Simulation summary

AlN(0001) with 75% OH and 25% H2O on the top-layer Al sites, intact adsorbed SiH2Cl2, at a coverage of 1.00/nm²; r2SCAN on r2SCAN+rVV10 geometries (remark: the slab has an unscreened polarization field; the surface is metastable, as it has a lower form; at best metastable, as a reacted form is lower; a bond of the surface opens); change in the vacuum energy level from the adsorbate-free to the adsorbate-covered surface: 1.10 eV
pristine (-111) facet of m-HfO2, intact adsorbed CHF3, at a coverage of 0.76/nm²; r2SCAN on r2SCAN+rVV10 geometries; change in the vacuum energy level from the adsorbate-free to the adsorbate-covered surface: -0.09 eV